DFT results

formula; space group; case; theory; remark; result; measured
NiTa7; I4/mmm, #139; -; HSE12; -; calculated band gap 0.00 eV; -
Zn2Hg3S5; I-4m2, #119; -; DFT-PBEsol; -; formation enthalpy -0.41 eV atom⁻¹; -
Ta2Sn2SSe7; P3m1, #156; under biaxial strain of +1.6% in the (0001) plane, other dimensions fixed; r2SCAN+D3(BJ); -; "electronic density of states near the Fermi level (within about 0.4 eV) 0.354 states/eV per atom; energy relative to the unstrained structure 6.036 meV atom⁻¹; ⟨σ_∥⟩ (tension positive) 2.483 GPa"; -
Ni9Fe2Ge; P4/mmm, #123; -; BEEF-vdW; -; mean atomic volume 11.4 Å³ per atom; -
AgAsF4; P4/mmm, #123; -; DFT-PBEsol; -; "lowest zone-center optical phonon frequency (negative if imaginary) -240.7 cm⁻¹; onset of the high-absorption region (α ≥ 10/μm) 3.626 eV; optical reflectivity at a wavelength of 589 nm 13.26 %; refractive index n (λ = 589 nm) 2.145; absorption index k at 589 nm 0.013; refractive index n (λ = 193 nm) 1.593"; -
Mg3HgS2Te2; R3m, #160; -; MACE-MPA-0 (machine-learned potential); -; "elastic stiffness constant C44 13.06 GPa; Poisson's ratio (Voigt–Reuss–Hill average) 0.348; longitudinal wave velocity of the polycrystalline aggregate 3.813 km/s; transverse wave speed c_T in a polycrystalline solid 1.839 km/s; θ_D from the mean sound velocity 199.4 K"; -
Si9C7; P3m1; at 2 GPa; r2SCAN+rVV10; -; volume change -2.654 %; -
SnReMo2S8; Amm2, #38; -; HSE06+D3(BJ); doubtful: it includes the strain energy of another functional's geometry; formation enthalpy -0.57 eV atom⁻¹; -
kyanite (Al2SiO5); P-1; -3.6% biaxial strain in the (100) plane; HSEsol; -; calculated smallest direct gap 8.168 eV; unstrained Al2SiO5 (kyanite, P-1): band gap 9.4 eV (300 K, normal-incidence specular reflectance)
CuPdCo4; P-6, #174; +0.8% axial strain in the [11-20] direction; TM; -; net magnetization 1.23 μ_B/atom; -
Al2CuPt; Cmme, #67; -; PET-OMat-S (machine-learned potential); -; formation enthalpy -0.63 eV atom⁻¹; -
Li6AsP; P-6m2, #187; -; DFT (LDA); -; "Hill shear modulus 35.76 GPa; Hill-averaged Young's modulus 83.44 GPa; elastic stiffness constant C11 104.4 GPa; elastic stiffness constant C12 22.98 GPa; elastic stiffness constant C13 3.42 GPa"; -
PtCd15; P-6m2; -; r2SCAN+SOC; -; mean atomic volume 20.4 Å³ per atom; -
Ca2SrTeN4; Pmn21, #31; -; DFT-PBEsol; doubtful: two programs disagree under PBEsol; refractive index n (λ = 589 nm) 2.626; -
HgNi4Hf; F-43m, #216; -; SevenNet-l3i5 (machine-learned potential); -; mean atomic volume 13.4 Å³ per atom; -
YNi2B2C; I4/mmm; +1.5% shear strain between [001] and [100]; revTPSS; -; electronic density of states near the Fermi level (within about 0.2 eV) 0.501 states/eV per atom; -